Within r2SCAN+rVV10, BeHPO4·5H2O [P1] is found to have a calculated density of 1.50 g cm⁻³, an E_compound − E_competing phases of 14 meV per atom and an E_coh per atom of 4.13 eV/atom.

12R-BaCrO3 [R-3m] was studied in r2SCAN, where its calculated density equals 6.19 g cm⁻³, its E_coh per atom equals 5.45 eV/atom and its density of states at the Fermi energy equals 0.31 per eV per atom.

Within PBE, PrCoGe [I41md] is found to have a calculated density of 7.33 g cm⁻³, an E_compound − E_competing phases of 64 meV per atom and a density of states at the Fermi energy of 0.75 per eV per atom.

Bi2Si2O7 [C2/m] was studied in r2SCAN, where its calculated density equals 6.38 g cm⁻³, its E_compound − E_competing phases equals 53 meV per atom and its E_coh per atom equals 5.31 eV/atom.